DFT results

According to r2SCAN+rVV10, Pca2₁ Hf$_{0.5}$Zr$_{0.5}$O$_{2}$ with an uncompensated oxygen-vacancy concentration of 1.56% of the O sublattice (uniform cation-plane-crossing switching path through Pbcm (oxygen crosses), (111) film, ε$_{biax}$ = 0%, one quasirandom Hf$_{16}$Zr$_{16}$O$_{63}$ cell) has a transition-state cell volume normalised by the number of cation sites of 32.77 Å³ and a theoretical bandgap (at the transition state) of 2.16 eV. At the r2SCAN+rVV10 level, the polar Pca2₁ phase of ZrO$_{2}$ with 6.25 cat.% Ca and compensating vacancies on 3.12% of O sites (-2% biaxial strain relative to the polar phase's (001) plane, lowest-energy orientation for this phase, one Zr$_{30}$Ca$_{2}$O$_{62}$ SQS cell) shows an average volume per cation of 33.74 Å³ and an average in-plane stress (positive = tensile, negative = compressive) of -4.5 GPa. At the r2SCAN+rVV10 level, indium and gadolinium co-doped AlN, rocksalt phase, at 8.33% and 8.33% of the cation sites, respectively (cell and ions relaxed to zero stress, single Al$_{40}$In$_{4}$Gd$_{4}$N$_{48}$ SQS cell) shows an average volume per cation of 18.63 Å³. According to r2SCAN+rVV10, the polar Pca2₁ phase of HfO$_{2}$ with 6.25 cat.% In and compensating vacancies on 1.56% of O sites (-2% biaxially strained (001) film, disorder represented by a single Hf$_{30}$In$_{2}$O$_{63}$ SQS, concerted polarization flip, polar and spacer layers exchanging roles) has a transition-state cell volume normalised by the number of cation sites of 32.35 Å³ and a theoretical bandgap (at the transition state) of 4.24 eV. At the r2SCAN+rVV10 level, wurtzite-type AlN with strontium substituted on 12.5% and hafnium on 12.5% of the cation sites (stress-free, single Al$_{36}$Sr$_{6}$Hf$_{6}$N$_{48}$ special quasirandom structure, lowest-barrier path found without constraints for polarization reversal in 48 formula units) shows a transition-state cell volume normalised by the number of cation sites of 24.40 Å³, a ratio of lattice constants c/a at the transition state of 1.631 and a theoretical bandgap (at the transition state) of 2.06 eV. According to r2SCAN+rVV10, lithium and yttrium co-doped ZnO, rocksalt phase, at 16.7% and 16.7% of the cation sites, respectively (cell and ions relaxed to zero stress, single Zn$_{32}$Li$_{8}$Y$_{8}$O$_{48}$ SQS cell) has an average volume per cation of 20.64 Å³. According to r2SCAN+rVV10, wurtzite GaN with Mg on 18.8% of the cation sites and compensating vacancies on 6.25% of the N sites (stress-free, one quasi-random Ga39Mg9N45 cell, uniform polarization reversal through the layered hexagonal structure) has a transition-state cell volume normalised by the number of cation sites of 22.45 Å³ and a ratio of lattice constants c/a at the transition state of 1.347. At the r2SCAN+rVV10 level, the polar Pca2₁ phase of HfO$_{2}$ with 6.25 cat.% Sc and compensating vacancies on 1.56% of O sites ((001) film, +2% biaxial strain, Hf$_{30}$Sc$_{2}$O$_{63}$ SQS cell, homogeneous polarization switching via the tetragonal phase) (remark: the tetragonal structure is no minimum here, so the path may pass by others) shows a transition-state cell volume normalised by the number of cation sites of 34.18 Å³ and a theoretical bandgap (at the transition state) of 4.41 eV. At the r2SCAN+rVV10 level, the polar Pca2₁ phase of HfO$_{2}$ with 12.5 cat.% Gd and compensating vacancies on 3.12% of O sites (0% biaxial strain relative to the polar phase's (111) plane, lowest-energy orientation for this phase, one Hf$_{28}$Gd$_{4}$O$_{62}$ SQS cell) shows an average volume per cation of 34.12 Å³ and an average in-plane stress (positive = tensile, negative = compressive) of 0.6 GPa. At the r2SCAN+rVV10 level, (Mg, Hf) co-doped layered hexagonal AlN with 16.7% Mg and 16.7% Hf on the cation sites, layers held flat (epitaxial constraint: wurtzite-phase (0001), biaxial strain +1%, single quasirandom configuration, Al$_{32}$Mg$_{8}$Hf$_{8}$N$_{48}$) shows an average volume per cation of 20.63 Å³, a lattice parameter ratio c/a of 1.365 and an average in-plane stress (positive = tensile, negative = compressive) of -20.1 GPa. At the r2SCAN+rVV10 level, zinc blende AlN co-doped with 12.5% Be and 12.5% Hf on the cation sites (cell and ions relaxed to zero stress, single Al$_{36}$Be$_{6}$Hf$_{6}$N$_{48}$ SQS cell) shows an average volume per cation of 21.25 Å³. According to r2SCAN+rVV10, the polar Pca2₁ phase of Hf$_{0.5}$Zr$_{0.5}$O$_{2}$ with 3.12 cat.% Sr and compensating vacancies on 1.56% of O sites ((001) film, +2% biaxial strain, Zr$_{16}$Hf$_{15}$SrO$_{63}$ SQS cell, homogeneous polarization switching via the tetragonal phase) (remark: the band's highest image may be no saddle; the tetragonal structure is no minimum here, so the path may pass by others) has a transition-state cell volume normalised by the number of cation sites of 34.79 Å³ and a theoretical bandgap (at the transition state) of 4.22 eV. According to r2SCAN+rVV10, the polar Pca2₁ phase of ZrO$_{2}$ with 6.25 cat.% In and compensating vacancies on 1.56% of O sites (0% biaxially strained (001) film, disorder represented by a single Zr$_{30}$In$_{2}$O$_{63}$ SQS, concerted polarization flip, polar and spacer layers exchanging roles) has a transition-state cell volume normalised by the number of cation sites of 34.08 Å³ and a theoretical bandgap (at the transition state) of 4.04 eV. According to r2SCAN+rVV10, polar orthorhombic (Pca21) HfO2 with Y on 12.5% of the cation sites and compensating vacancies on 3.12% of the O sites (clamped to the polar phase's (111) plane at +2% biaxial strain, in its own lowest orientation, one quasi-random Hf28Y4O62 cell) has an average volume per cation of 34.50 Å³ and an average in-plane stress (positive = tensile, negative = compressive) of 5.6 GPa. At the r2SCAN+rVV10 level, polar orthorhombic (Pca21) ZrO2 with Er on 6.25% of the cation sites and compensating vacancies on 1.56% of the O sites ((111) film at 0% biaxial strain, one quasi-random Zr30Er2O63 cell, uniform polarization reversal with oxygen crossing the cation planes, through Pbcm) (remark: 4f levels left out) shows a transition-state cell volume normalised by the number of cation sites of 33.65 Å³ and a theoretical bandgap (at the transition state) of 3.63 eV. At the r2SCAN+rVV10 level, layered hexagonal (held flat) AlN with Mg on 12.5% of the cation sites and Zr on 12.5% of the cation sites, with the dopants filling adjacent basal planes in turn (stress-free, Al36Mg6Zr6N48 cell) shows an average volume per cation of 21.27 Å³ and a lattice parameter ratio c/a of 1.233. At the r2SCAN+rVV10 level, polar Pca2₁ HfO$_{2}$ with cation-site fractions of 6.25% Al and 3.12% Mo (stress-free, single Hf$_{29}$Al$_{2}$MoO$_{64}$ special quasirandom structure, collective polarization reversal through the Pbcm intermediate with oxygen crossing the cation planes) shows a transition-state cell volume normalised by the number of cation sites of 32.04 Å³ and a theoretical bandgap (at the transition state) of 2.22 eV. At the r2SCAN+rVV10 level, anion-doped polar o-ZrO$_{2}$ with 3.12% of the anion sites occupied by N and 1.56% of the O sites vacant as charge compensation (in-plane lattice fixed to that of the (111)-oriented polar phase under 0% biaxial strain, own lowest-energy orientation, Zr$_{32}$O$_{61}$N$_{2}$ supercell) shows an average volume per cation of 34.04 Å³ and an average in-plane stress (positive = tensile, negative = compressive) of 0.2 GPa. According to r2SCAN+rVV10, zinc blende AlN with Sr on 16.7% of the cation sites and Si on 16.7% of the cation sites (stress-free, one quasi-random Al32Sr8Si8N48 cell) has an average volume per cation of 23.03 Å³. At the r2SCAN+rVV10 level, the polar Pca2₁ phase of Hf$_{0.5}$Zr$_{0.5}$O$_{2}$ with 3.12 cat.% Ba and compensating vacancies on 1.56% of O sites (uniform cation-plane-crossing switching path through Pbcm (oxygen crosses), (111) film, ε$_{biax}$ = -2%, one quasirandom Zr$_{16}$Hf$_{15}$BaO$_{63}$ cell) shows a transition-state cell volume normalised by the number of cation sites of 32.60 Å³ and a theoretical bandgap (at the transition state) of 4.13 eV. At the r2SCAN+rVV10 level, polar Pca2₁ Hf$_{0.5}$Zr$_{0.5}$O$_{2}$ with cation-site fractions of 6.25% La and 6.25% Ta ((001) film, biaxial strain ε = -2%, one Hf$_{14}$Zr$_{14}$La$_{2}$Ta$_{2}$O$_{64}$ quasirandom cell, lowest-lying unconstrained +P to −P path found, 32 f.u.) shows a transition-state cell volume normalised by the number of cation sites of 33.24 Å³ and a theoretical bandgap (at the transition state) of 4.28 eV. According to r2SCAN+rVV10, anion-doped polar o-HfO$_{2}$ with 3.12% of the anion sites occupied by N and 1.56% of the O sites vacant as charge compensation ((111) film, 0% biaxial, Hf$_{32}$O$_{61}$N$_{2}$ cell, coherent reversal (tetragonal pathway)) has a transition-state cell volume normalised by the number of cation sites of 33.15 Å³ and a theoretical bandgap (at the transition state) of 4.12 eV. According to r2SCAN+rVV10, zinc blende GaN co-doped with 16.7% Be and 16.7% Hf on the cation sites (cell and ions relaxed to zero stress, single Ga$_{32}$Be$_{8}$Hf$_{8}$N$_{48}$ SQS cell) has an average volume per cation of 22.54 Å³. According to r2SCAN+rVV10, polar orthorhombic (Pca21) HfO$_{2}$ with La on 6.25% of the cation sites and compensating vacancies on 1.56% of the O sites, with the dopants filling adjacent cation planes in turn, normal to the polar phase's b axis (zero stress, Hf$_{30}$La$_{2}$O$_{63}$ supercell, homogeneous polarization switching via the tetragonal phase) (remark: the tetragonal structure is distorted) has a transition-state cell volume normalised by the number of cation sites of 34.09 Å³ and a theoretical bandgap (at the transition state) of 4.42 eV.